Task: estimate the DFT-PBE result for a 2D sheet of Sb<sub>2</sub>SeTe<sub>2</sub> (uniaxial Δa/a<sub>0</sub> = +3%, with a the shortest lattice vector).
Answer: avg. NN distance r<sub>NN</sub> 3.006 Å, out-of-plane distance between the outermost atoms 7.015 Å, minimum first-shell distance around Te 2.999 Å, largest Te–ligand distance in the first coordination shell 3.020 Å and transverse in-plane strain ε<sub>trans</sub> -0.693 %